First-principles data

| compound | space group | theory | result |
|---|---|---|---|
| Ba2FeO6Pt | Fm-3m | r2SCAN+U | Fe atomic magnetic moment μ(Fe) 3.93 μB; Pt atomic magnetic moment μ(Pt) 0.42 μB; O atomic magnetic moment μ(O) 0.20 μB |
| Na2O6OsZr | Fm-3m | r2SCAN | 400–700 nm absorption cross section per volume of a sphere in water in the small-particle limit 7.3 μm²/μm³; 700–1350 nm absorption cross section per volume of a sphere in water in the small-particle limit 21 μm²/μm³ |
| Ag2BaBiSb | P4/nmm | r2SCAN+rVV10 | average Ba Bader charge 1.32 e; average Ag Bader charge -0.24 e; average Bi Bader charge -0.22 e; average Sb Bader charge -0.61 e |
| F8GaIn2 | C2/m | r2SCAN | single-crystal elastic constant C11 207 GPa; single-crystal elastic constant C12 43.2 GPa; single-crystal elastic constant C13 94.0 GPa; single-crystal elastic constant C22 208 GPa; single-crystal elastic constant C23 70.7 GPa; single-crystal elastic constant C33 136 GPa |
| MgNi2Sb2Zr | I-42d | r2SCAN | number of 4d electrons per zirconium atom in filled states 3.2; Zr 4d-band center vs. VBM (occupied states) -2.78 eV; number of 3d electrons per nickel atom in filled states 9.0; Ni 3d-band center vs. VBM (occupied states) -2.38 eV; number of 5s electrons per antimony atom in filled states 1.6; Sb 5s-band center vs. VBM (occupied states) -10.39 eV |
| Rh6SnTi5 | Immm | r2SCAN | number of 5p electrons per tin atom in filled states 2.9; band center ε_5p − E_F of occupied Sn states -4.21 eV |
| C4H12F2Ga2N2O8P2 | P-1 | HSE06 | calculated smallest direct gap 6.84 eV; calculated electronic band gap E_g with SOC included 6.84 eV |
| CuNbPtRh | I-4m2 | r2SCAN | calculated bandgap 0.00 eV |